We ran HSE06 on In₃Ga₃P₂Sb₃As (P1) (remark: doubtful: it includes the strain energy of another functional's geometry) and found that its enthalpy of mixing ΔH_mix from the C222 end members In₃Ga₃P₂Sb₄ and In₃Ga₃P₂As₄ is 7.536 meV atom⁻¹.